r2SCAN on r2SCAN+rVV10 geometries gives a C atom (bonded to O, and to Ru of the surface) of intact adsorbed CO on Ru(0001) fully covered with fcc-site H (0.99 nm⁻² coverage) a Bader charge on C in the ground state of 1.00 e, a Bader charge of C with the core hole (hole charge included) of 0.32 e and a Bader electron gain ΔN of the adsorbate in response to core ionization (overestimates the transferred charge) of 1.07. r2SCAN gives the B(Si)–F(C) complex in 4H-SiC in P6_3mc (4H, q = 0, sites: C (4 Si at 1.89 Å) and Si (4 C at 1.89–1.90 Å)) an avg. Bader charge (2 C sites, 1.9 Å from defect center) of -2.61 e, a Bader charge on a single C atom at 2.3 Å from the defect centre of -2.60 e, a Bader charge on a single Si atom at 2.6 Å from the defect centre of 2.86 e, a mean Bader charge on the 2 Si atoms in the lower-valued of 2 groups at 2.8 Å from the defect centre of 2.07 e, a q_Bader(Si) for one atom 2.8 Å from the defect center (higher of 2 distinct values at this distance) of 2.71 e and an avg. Bader charge (2 C sites, 3.1 Å from defect center) of -2.75 e. r2SCAN on r2SCAN+rVV10 geometries predicts that a C atom (in C8H10O2Ru; bonded to 3 C and Ru; one of 2 alike) of reacted tricarbonyl(2,3-dimethylbutadiene)ruthenium (split into C8H10O2Ru (on Mo) and CO (on Mo)) on bare Mo(110) surface (0.89 nm⁻² coverage) (remark: other products may be lower) has a Bader charge on C in the ground state of -0.07 e and a max–min spread in initial-state C 1s chemical shifts among like atoms of 0.12 eV. r2SCAN predicts that C on O's site next to interstitial H in HfZrO4 in Pc (polar orthorhombic phase, Hf and Zr in alternate (001) planes, charge -3, on the O site with 2 Hf at 2.13 to 2.25 Å and 2 Zr at 2.13 to 2.26 Å, atom: C with 2 Zr at 2.09 to 2.12 Å, 2 Hf at 2.10 to 2.15 Å and 3 O at 2.67 to 2.71 Å, part of the defect) has a ground-state Bader charge of C of -1.79 e. r2SCAN on r2SCAN+rVV10 geometries gives a C atom (bonded to 2 H, N and C; one of 4 alike) of intact adsorbed Hf(NEtMe)4 on dehydrated amorphous SiO2 with strained, exposed Si sites and 1.4 free OH/nm² (0.69 nm⁻² coverage) (remark: one small patch, and a learned potential made the glass; the surface is metastable, as it has a lower form; at best metastable, as a reacted form is lower) a Bader charge on C in the ground state of 0.37 e, a Bader charge of C with the core hole (hole charge included) of -0.74 e, a Bader electron gain ΔN of the adsorbate in response to core ionization (overestimates the transferred charge) of 0.08 and a max–min spread in initial-state C 1s chemical shifts among like atoms of 0.36 eV. r2SCAN on r2SCAN+rVV10 geometries gives a C atom (bonded to H, N and C; one of 2 alike) of intact adsorbed pyridine on bare Cu(111) surface (1.14 nm⁻² coverage) a Bader charge on C in the ground state of 0.49 e, a Bader charge of C with the core hole (hole charge included) of -0.76 e and a Bader electron gain ΔN of the adsorbate in response to core ionization (overestimates the transferred charge) of 0.86. r2SCAN on r2SCAN+rVV10 geometries gives a C atom (bonded to 2 H, C and S) of intact adsorbed EtSH on bare amorphous InGaZnO4 (coverage 0.86 per nm²) (remark: one small patch, and a learned potential made the glass; at best metastable, as a reacted form is lower) a Bader charge on C in the ground state of -0.13 e, a Bader charge of C with the core hole (hole charge included) of -1.06 e and a Bader electron gain ΔN of the adsorbate in response to core ionization (overestimates the transferred charge) of 0.16. r2SCAN on r2SCAN+rVV10 geometries predicts that a C atom (bonded to 3 H and Si; one of 2 alike) of intact adsorbed SiMe2(NMe2)2 on bare RuAl(110) (coverage 1.00 per nm²) (remark: the hole is probably overscreened in this small cell) has a Bader charge of C with the core hole (hole charge included) of -1.46 e and a Bader electron gain ΔN of the adsorbate in response to core ionization (overestimates the transferred charge) of 0.43. r2SCAN on r2SCAN+rVV10 geometries gives a C atom (in C7H9Ru; bonded to H, 2 C and Ru; one of 4 alike) of the adsorbed product of the step O-H* + Ru(EtCp)2 → O-Ru(EtCp)* + EtCpH on hydroxylated α-Al2O3(0001), with 15.3 bridging OH per nm² (coverage 0.73 per nm²) (remark: the product may have lower forms) a Bader charge on C in the ground state of -0.13 e, a Bader charge of C with the core hole (hole charge included) of -1.18 e, a Bader electron gain ΔN of the adsorbate in response to core ionization (overestimates the transferred charge) of 0.22 and a max–min spread in initial-state C 1s chemical shifts among like atoms of 0.32 eV. r2SCAN on r2SCAN+rVV10 geometries gives a C atom (in C5H5; bonded to H and 2 C, and to Ir of the surface; C-C 1.49 Å, C-surface Ir 2.11 Å) of the adsorbed product of the step RuCp2 → Ru(C5H5)* + C5H5* on bare Ir(111) surface (0.98 nm⁻² coverage) (remark: the product may have lower forms) a Bader charge on C in the ground state of -0.06 e, a Bader charge of C with the core hole (hole charge included) of -1.07 e and a Bader electron gain ΔN of the adsorbate in response to core ionization (overestimates the transferred charge) of 0.91. r2SCAN on r2SCAN+rVV10 geometries gives a C atom (in C10H24MoN3; bonded to 3 H and N; one of 2 alike) of the adsorbed product of the step N-H* + Mo(NtBu)2(NMe2)2 → N-Mo(NtBu)2(NMe2)* + HNMe2 on (0001)-oriented β-Si3N4 with surface concentrations of 6.0 × 10¹⁴ NH2/cm² and 6.0 × 10¹⁴ NH/cm² (0.67 nm⁻² coverage) (remark: the product may have lower forms) a Bader charge on C in the ground state of 0.39 e, a Bader charge of C with the core hole (hole charge included) of -0.76 e, a Bader electron gain ΔN of the adsorbate in response to core ionization (overestimates the transferred charge) of 0.13 and a max–min spread in initial-state C 1s chemical shifts among like atoms of 0.11 eV. r2SCAN on r2SCAN+rVV10 geometries gives a C atom (bonded to 3 H and C; one of 2 alike) of intact adsorbed HNEt2 on clean NiSi(010) surface (indexed in Pnma with b as the shortest axis) (0.89 nm⁻² coverage) (remark: the thin slab distorts; the surface is metastable, as it has a lower form; the hole is probably overscreened in this small cell) a Bader charge of C with the core hole (hole charge included) of -1.10 e and a Bader electron gain ΔN of the adsorbate in response to core ionization (overestimates the transferred charge) of 0.33. r2SCAN on r2SCAN+rVV10 geometries predicts that a C atom (bonded to 3 H and Al) of intact adsorbed AlMeCl2 on bare Si(100) in the p(2×2) buckled-dimer reconstruction (0.85 nm⁻² coverage) (remark: at best metastable, as a reacted form is lower) has a Bader charge on C in the ground state of -0.74 e, a Bader charge of C with the core hole (hole charge included) of -1.36 e and a Bader electron gain ΔN of the adsorbate in response to core ionization (overestimates the transferred charge) of 0.32. r2SCAN on r2SCAN+rVV10 geometries gives a C atom (bonded to 3 H and C; one of 2 alike) of intact adsorbed ZnEt2 on bare monoclinic HfO2(-111) (coverage 0.76 per nm²) a Bader charge on C in the ground state of 0.05 e, a Bader charge of C with the core hole (hole charge included) of -1.08 e, a Bader electron gain ΔN of the adsorbate in response to core ionization (overestimates the transferred charge) of 0.14 and a max–min spread in initial-state C 1s chemical shifts among like atoms of 0.07 eV. r2SCAN on r2SCAN+rVV10 geometries gives a C atom (bonded to 3 H and N; one of 8 alike) of intact adsorbed Hf(NMe2)4 on bare W(110) surface (0.88 nm⁻² coverage) (remark: at best metastable, as a reacted form is lower; the hole is probably overscreened in this small cell; a charge-transfer final state, so the main line may lie higher) a Bader charge of C with the core hole (hole charge included) of -0.76 e and a Bader electron gain ΔN of the adsorbate in response to core ionization (overestimates the transferred charge) of 0.73. r2SCAN on r2SCAN+rVV10 geometries predicts that a C atom (bonded to 3 H and C; 2.8 Å above the adsorbate-free surface's top heavy atom; one of 2 alike) of intact adsorbed tBuCOOH on TiN(100) (clean surface) (0.86 nm⁻² coverage) (remark: at best metastable, as a reacted form is lower; the hole is probably overscreened in this small cell) has a Bader charge of C with the core hole (hole charge included) of -1.15 e and a Bader electron gain ΔN of the adsorbate in response to core ionization (overestimates the transferred charge) of 0.46. r2SCAN on r2SCAN+rVV10 geometries gives a C atom (in C2H3O2; bonded to 2 O and C) of reacted acetic acid (split into C2H3O2 (on Zn) and H (on O)) on hydroxyl-terminated wurtzite ZnO(0001) with bridging OH at a surface density of 5.6 nm⁻² (0.92 nm⁻² coverage) (remark: the slab has an unscreened polarization field; other products may be lower; less sure, as electrons probably drifted into a level that the hole pulls down) a Bader charge of C with the core hole (hole charge included) of 0.45 e and a Bader electron gain ΔN of the adsorbate in response to core ionization (overestimates the transferred charge) of 0.37. r2SCAN on r2SCAN+rVV10 geometries predicts that a C atom (bonded to 2 C and N) of intact adsorbed aniline on hydroxyl-covered monoclinic ZrO2(-111) with a bridging OH density of 4.5 × 10¹⁴ cm⁻² (0.75 nm⁻² coverage) (remark: a bond of the surface opens) has a Bader charge on C in the ground state of 0.24 e, a Bader charge of C with the core hole (hole charge included) of -0.85 e and a Bader electron gain ΔN of the adsorbate in response to core ionization (overestimates the transferred charge) of 0.15. r2SCAN on r2SCAN+rVV10 geometries predicts that a C atom (in C4F6; bonded to 2 C and F; one of 2 alike) of reacted hexafluorobutadiene (inserted into a surface Ge-Si bond) on H:Si0.5Ge0.5(100)-(2×1) with both atoms of every dimer singly H-terminated (0.82 nm⁻² coverage) (remark: one random arrangement of the alloy; other products may be lower) has a Bader charge on C in the ground state of 0.56 e and a max–min spread in initial-state C 1s chemical shifts among like atoms of 0.08 eV. r2SCAN on r2SCAN+rVV10 geometries predicts that a C atom (bonded to H and 2 C, and to Ti of the surface; one of 4 alike) of intact adsorbed CoCp2 on bare TiSi2 (001) substrate (C54 phase) (0.64 nm⁻² coverage) (remark: the thin slab distorts; the surface is metastable, as it has a lower form; partly dissociated, with a bond stretched by over 18%) has a Bader charge on C in the ground state of -0.13 e, a Bader charge of C with the core hole (hole charge included) of -1.27 e, a Bader electron gain ΔN of the adsorbate in response to core ionization (overestimates the transferred charge) of 0.74 and a max–min spread in initial-state C 1s chemical shifts among like atoms of 0.13 eV.